crystal; space group; functional; Mn–Se nearest-neighbor distance [Å]; Pu–Se nearest-neighbor distance [Å]; K–Se nearest-neighbor distance [Å]
K3MnPu2Se6; C2/m; r2SCAN+rVV10; 2.78; 2.87; 3.25